Calculated properties

We ran PBEsol on Gd2Si2O7 [C2/m] and found that its bulk modulus is 137 GPa.
We ran PBEsol on N2Zn3 [R-3c, no. 167] and found that its bulk modulus is 153 GPa.
When Ir2Sb2TaY [Pmn21, no. 31] is calculated with PET-MAD-S 1.6 (machine-learned potential), the bulk modulus is 124 GPa.
We ran EAM (force field) on CuNi2Ti5 [Imm2, no. 44] and found that its bulk modulus is 104 GPa.
We ran SevenNet-0 (machine-learned potential) on As4Fe3La2Mn [P-4m2, no. 115] (remark: not the ground state) and found that its bulk modulus is 85 GPa.
When Pt7Si [Fm-3m] is calculated with PET-OMAD-S (machine-learned potential), the bulk modulus is 253 GPa.
We ran SevenNet-0+D3(BJ) (machine-learned potential) on Cl2O6P2Zr [P-3m1, no. 164] and found that its bulk modulus is 35 GPa.
We ran PBEsol on Rb2PdO2 [Immm] and found that its bulk modulus is 59 GPa.
When LiTe2V [P63/mmc, no. 194] (using the LiNbTe2 cell parameters) is calculated with PET-MAD-S 1.6 (machine-learned potential), the bulk modulus is 38 GPa.
When Cu5PtTaTi [Pmm2, no. 25] is calculated with r²SCAN, the bulk modulus is 171 GPa.
When RbKZnTe [F-43m] is calculated with r²SCAN, the bulk modulus is 15 GPa.
When ordered Ta0.25Nb0.75N [C2/m, no. 12] is calculated with PET-OMat-S (machine-learned potential), the bulk modulus is 331 GPa.
When GdIn4 [P21/m, no. 11] is calculated with MACE-MPA-0 (machine-learned potential), the bulk modulus is 44 GPa.
When Al3Ir3Si [R-3m, no. 166] (using the Co3Al3Si cell parameters) is calculated with PBEsol, the bulk modulus is 423 GPa.
When BiCa2HfO6 [P21/c, no. 14] is calculated with SevenNet-l3i5 (machine-learned potential), the bulk modulus is 134 GPa.
We ran PET-MAD-S 1.6 (machine-learned potential) on Li2GeF6 [R3] and found that its bulk modulus is 41 GPa.